DFT results

Compound, Space group, Theory, Magnetic moment [Bohr magnetons per atom]
L12 Au3Pt, -, DFT-r2SCAN, 0.00
dirubidium molybdate, C2/m, DFT-r2SCAN, 0.00